PtNi2 (Cmcm) was studied in hybrid DFT (HSE06), where its density of states within about 0.2 eV of the Fermi level equals 0.313 states/eV per atom, its spin polarisation near the Fermi level equals -21.21 % and its largest spin moment on one atom equals 1.139 μB.
Within optB88-vdW, a (010)-oriented Fe$_2$Pd$_6$Cu surface (Fmmm) (10.9 Å film) is found to have a density of states within about 0.2 eV of the Fermi level of 0.830 states/eV per atom, a spin polarisation near the Fermi level of -56.31 % and a largest spin moment on one atom of 3.234 μB.
a (100)-oriented ScAu$_8$Ag$_2$ surface (C2/m) (21.4 Å film) was studied in DFT (r2SCAN), where its density of states within about 0.2 eV of the Fermi level equals 0.272 states/eV per atom.
Within SCAN+rVV10, Mn2CoSb (F-43m) is found to have a density of states within about 0.2 eV of the Fermi level of 0.518 states/eV per atom, a mean Fermi velocity of 1.322 10⁵ m/s, a spin polarisation near the Fermi level of 97.83 % and a largest spin moment on one atom of 3.313 μB.
Within hybrid DFT (HSE06), a thin (110)-oriented layer of YAuAgIn (about 10 Å thick, with Cu for the outermost Ag) is found to have a density of states within about 0.2 eV of the Fermi level of 0.364 states/eV per atom.
a (110)-oriented Ba$_8$Pt$_3$Pd$_2$ surface (C2/m) (15.3 Å film) was studied in DFT-PBEsol, where its density of states within about 0.2 eV of the Fermi level equals 0.528 states/eV per atom.
A thin (110)-oriented layer of BaVS$_3$ (barium vanadium sulfide) (about 11 Å thick, with O for the outermost S) was studied in DFT-PBEsol, where its density of states within about 0.2 eV of the Fermi level equals 0.497 states/eV per atom, its spin polarisation near the Fermi level equals 68.06 % and its largest spin moment on one atom equals 0.444 μB.
The (11-20) surface of HgSbAs (P3m1) (21.8 Å film) was studied in r2SCAN+SOC, where its density of states within about 0.2 eV of the Fermi level equals 0.198 states/eV per atom.
Within optPBE-vdW, a (100)-oriented Zr$_3$FeCu surface (C2/m) (15.7 Å film) is found to have a density of states within about 0.2 eV of the Fermi level of 1.035 states/eV per atom.
Within hybrid DFT (HSE06), a (101)-oriented Zr$_2$Ta$_2$Rh surface (I4/mmm) (9.7 Å film) is found to have a density of states within about 0.2 eV of the Fermi level of 0.695 states/eV per atom.
The (010) surface of Ta3W2Mo3 (Immm) (9.0 Å film) was studied in hybrid DFT (HSE06) (remark: doubtful), where its density of states within about 0.2 eV of the Fermi level equals 0.440 states/eV per atom.
a (100)-oriented MoGeSi surface (P4/nmm) (6.8 Å film) was studied in DFT (LDA), where its density of states within about 0.2 eV of the Fermi level equals 0.471 states/eV per atom.